First-principles data

Compound, System, Theory, Remark, Result
subsurface interstitial O in stepped Ru(10-15), "areal oxygen concentration 1.0 nm⁻², lowest-energy configuration with the atom 2.15–4.3 Å below the surface", rev-vdW-DF2, -, vibrational frequency of O in the fixed host (lowest of three modes) 600 cm⁻¹; vibrational frequency of O in the fixed host (middle of three modes) 600 cm⁻¹; vibrational frequency of O in the fixed host (highest of three modes) 748 cm⁻¹
TS for O penetration into the Al/Ir-terminated IrAl(110) surface, "O coverage 9.8 nm⁻² (5 per cell), least strongly bound atom between its lowest-energy surface and subsurface (depth ≤ 2.15 Å) sites, others stay on the surface", rev-vdW-DF2, the saddle leads to a state with another adatom moved, vibrational frequency of O in the fixed host (lower of two modes across the path) 498 cm⁻¹; vibrational frequency of O in the fixed host (higher of two modes across the path) 733 cm⁻¹
TS for inward diffusion of O at Ir(111), "O areal density 1.7 × 10¹⁴ cm⁻², lowest-energy subsurface site no deeper than 2.15 Å ↔ lowest-energy site at 2.15–4.3 Å depth", rev-vdW-DF2, "magnetic, but relaxed without spin; the saddle leads to a state with a displaced host atom", vibrational frequency of O in the fixed host (lower of two modes across the path) 537 cm⁻¹; vibrational frequency of O in the fixed host (higher of two modes across the path) 614 cm⁻¹
TS for inward diffusion of O at Rh(100), "O coverage 10.4 nm⁻² (6 per cell), least strongly bound atom between its lowest-energy surface and subsurface (depth ≤ 2.15 Å) sites, others stay on the surface", rev-vdW-DF2, "the layer reconstructs the surface, and other reconstructions may be lower", vibrational frequency of O in the fixed host (lower of two modes across the path) 564 cm⁻¹; vibrational frequency of O in the fixed host (higher of two modes across the path) 680 cm⁻¹
O absorbed interstitially just under the Al-terminated Al3Ta(110) surface, "least strongly bound atom of the O adlayer (4.3 nm⁻², 3 per cell), lowest-energy site at a depth of up to 2.15 Å, other adatoms remaining on the surface", rev-vdW-DF2, -, vibrational frequency of O in the fixed host (lowest of three modes) 177 cm⁻¹; vibrational frequency of O in the fixed host (middle of three modes) 435 cm⁻¹; vibrational frequency of O in the fixed host (highest of three modes) 606 cm⁻¹
interstitial O in the subsurface of Al/Co-terminated CoAl(110), "7 O adatoms per cell (10.3 nm⁻²), the most weakly bound one moved to its preferred site between 2.15 and 4.3 Å deep while the rest remain adsorbed", rev-vdW-DF2, "magnetic, but relaxed without spin", vibrational frequency of O in the fixed host (lowest of three modes) 346 cm⁻¹; vibrational frequency of O in the fixed host (middle of three modes) 398 cm⁻¹; vibrational frequency of O in the fixed host (highest of three modes) 638 cm⁻¹
atomic O on the Al-terminated γ-TiAl(110) surface, "indices of the four-atom cell, 1.5 O atoms/nm², most stable site", rev-vdW-DF2, -, vibrational frequency of O in the fixed host (lowest of three modes) 334 cm⁻¹; vibrational frequency of O in the fixed host (middle of three modes) 356 cm⁻¹; vibrational frequency of O in the fixed host (highest of three modes) 362 cm⁻¹
O* on Si-terminated Mo3Si(110), "1.5 O atoms per nm², energetically preferred site", rev-vdW-DF2, -, vibrational frequency of O in the fixed host (lowest of three modes) 248 cm⁻¹; vibrational frequency of O in the fixed host (middle of three modes) 361 cm⁻¹; vibrational frequency of O in the fixed host (highest of three modes) 591 cm⁻¹
atomic O on the ferromagnetic Co(0001) surface, "2.1 O atoms per nm², energetically preferred site", rev-vdW-DF2, -, vibrational frequency of O in the fixed host (lowest of three modes) 370 cm⁻¹; vibrational frequency of O in the fixed host (middle of three modes) 371 cm⁻¹; vibrational frequency of O in the fixed host (highest of three modes) 484 cm⁻¹
transition state for diffusion of O into the Ni-terminated δ-Ni2Si(100) surface, "axes b < a < c, the most weakly bound atom of an adsorbed layer of 5.7 O atoms/nm² (3 per cell), with the others left on the surface, between its most stable site up to 2.15 Å deep and that 2.15 to 4.3 Å deep", rev-vdW-DF2, "a whole plane shifted sideways, so it may depend on the slab's size", vibrational frequency of O in the fixed host (lower of two modes across the path) 453 cm⁻¹; vibrational frequency of O in the fixed host (higher of two modes across the path) 628 cm⁻¹
excess oxygen atom in a-W4N, "single supercell, lowest-energy position, d(W) = 2.05, 2.06, 2.10, 2.16 Å", r2SCAN, a learned potential made the glass, vibrational frequency of O in the fixed host (lowest of three modes) 351 cm⁻¹; vibrational frequency of O in the fixed host (middle of three modes) 469 cm⁻¹; vibrational frequency of O in the fixed host (highest of three modes) 649 cm⁻¹